{"formula": "MgGa", "sg": "C2/m", "xc": "vdW-DF-cx", "formation energy per atom [eV atom⁻¹]": -0.13, "observed": "MgGa (I41/a): formation enthalpy -21.07 kJ/mol (derived from measured fusion and liquid mixing enthalpies, fusion and mixing calorimetry)"}